Simulation summary

Compound; System; Theory; Remark; Core-level C 1s binding-energy shift (relative to C bonded to H, O and 2 C in gaseous Hf(OiPr)4) [eV]
(101)-oriented α-cristobalite SiO₂ with a single-silanol surface concentration of 4.9 × 10¹⁴ cm⁻²; "C atom (in C6H15HfO3; bonded to H, O and 2 C; one of 2 alike) of the adsorbed product of the step O-Hf(OiPr)3* + H2O → O-Hf(OH)(OiPr)2* + iPrOH (earlier: Hf(OiPr)4 monomer binds at O-H and loses OiPr as iPrOH), coverage 0.61 per nm²"; PBEsol ΔSCF on r2SCAN+rVV10 geometries; "not checked against measurements; the product may have lower forms"; 0.21